Simulation summary

At the r2SCAN on r2SCAN+rVV10 geometries level, a surface Al atom (bonded to 6 Al, and to N of the adsorbate; 0.9 Å above the adsorbate-free surface's top heavy atom) beside intact adsorbed HfCp(NMe2)3 on clean (111) surface of aluminum (adsorption density 0.91 nm⁻²) shows an atoms-in-molecules (AIM) charge on Al in the ground state of 0.62 e and a Bader charge on Al in the core-hole state, including the charge of the hole of -0.38 e.
At the DFT-r2SCAN level, cleavage fracture on a (111) plane decorated with Al_Co substitutional defects in cubic cobalt disilicide (#225) (fluorite type, Al at 2.05 per nm² (1 per 4 in-plane primitive cells), neutral, cleavage between atomic planes 1.53 Å apart, Si-outermost on each side, Al already in the bulk prior to cleaving) shows a partial charge on aluminum from Bader analysis of 1.79 e, a minimum Al-Si distance of 2.478 Å and a length increase ΔL perpendicular to the sheet of 0.13 Å.
According to DFT-r2SCAN, the La_Al–Mg_Al complex in alpha-aluminium oxide (#167) (charge state -1) has a Bader charge on a single Al atom at 4.1 Å from the defect centre of 2.51 e.
At the r2SCAN on r2SCAN+rVV10 geometries level, a surface Al atom (bonded to 3 N, and to O of the adsorbate; level with the adsorbate-free surface's top heavy atom) beside reacted AlMe2(OiPr) (split into C4H10AlO (on Al and N) and CH3 (on Al)) on pristine AlN (10-10) facet (adsorption density 0.59 nm⁻²) (remark: other products may be lower) shows an atoms-in-molecules (AIM) charge on Al in the ground state of 2.41 e and a Bader charge on Al in the core-hole state, including the charge of the hole of 2.71 e.
At the DFT-r2SCAN level, the Al_In–Zn_In complex in bixbyite indium sesquioxide (#206) (charge -1, on the In site with 6 O at 2.18 Å and the In site with 6 O at 2.13 to 2.23 Å, atom: Al with 6 O at 1.92 to 2.03 Å, part of the defect) shows a QTAIM atomic charge of Al in the ground state of 2.52 e.
At the DFT-r2SCAN level, interstitial Al (Al_i) diffusion in orthorhombic iridium monosilicide (#62) (c > a > b) shows a Q_Bader(Al), lowest-energy state of 2.36 e, a magnetic moment of Al in the lowest-energy state of 0 μ_B, a relaxation volume in the lowest-energy state of 16.0 Å3, a d_min(Al-Si) in the lowest-energy configuration of 2.32 Å and a d_min(Al-Ir) in the lowest-energy configuration of 2.45 Å.
According to r2SCAN on r2SCAN+rVV10 geometries, an Al atom (bonded to H and 2 C, and to Cl of the surface) of intact adsorbed AlHMe2 on Si(100)-(2×1), with one Cl on each dimer atom (coverage 0.85 per nm²) (remark: at best metastable, as a reacted form is lower) has an atoms-in-molecules (AIM) charge on Al in the ground state of 2.23 e, a Bader charge on Al in the core-hole state, including the charge of the hole of 2.20 e and a core-hole-induced increase in the adsorbate's Bader electron count (overestimates CT) of 0.24.
At the r2SCAN on r2SCAN+rVV10 geometries level, a surface Al atom (bonded to 6 Ru and 2 Al, and to Ru of the adsorbate; 0.1 Å below the adsorbate-free surface's top heavy atom; one of 2 alike) beside intact adsorbed RuCp2 on pristine RuAl (110) facet (adsorption density 1.00 nm⁻²) (remark: partly dissociated, with a bond stretched by over 18%; at best metastable, as a reacted form is lower) shows an atoms-in-molecules (AIM) charge on Al in the ground state of 1.89 e, a Bader charge on Al in the core-hole state, including the charge of the hole of 0.45 e and a highest minus lowest initial-state Al 2p3/2 core-level shift (CLS) among like atoms of 0.19 eV.
At the r2SCAN on r2SCAN+rVV10 geometries level, an Al atom (bonded to 3 C, and to O of the surface) of intact adsorbed AlMe3 on amorphous HfO2 with 6.7 F atoms/nm² (adsorption density 0.84 nm⁻²) (remark: one small patch, and a learned potential made the glass; the surface is metastable, as it has a lower form) shows an atoms-in-molecules (AIM) charge on Al in the ground state of 2.31 e, a Bader charge on Al in the core-hole state, including the charge of the hole of 2.40 e and a core-hole-induced increase in the adsorbate's Bader electron count (overestimates CT) of 0.21.
At the r2SCAN on r2SCAN+rVV10 geometries level, an Al atom (in C5H13AlO; bonded to 2 C and O, and to O of the surface) of reacted AlMe2(OiPr) (turned into C5H14AlO2 (with OH from the slab, on Si)) on Si0.5Ge0.5(100), with OH on each dimer's Si and H on its Ge, on alternate sides of the row (coverage 0.82 per nm²) (remark: one random arrangement of the alloy; other products may be lower) shows an atoms-in-molecules (AIM) charge on Al in the ground state of 2.37 e, a Bader charge on Al in the core-hole state, including the charge of the hole of 2.56 e and a core-hole-induced increase in the adsorbate's Bader electron count (overestimates CT) of 0.23.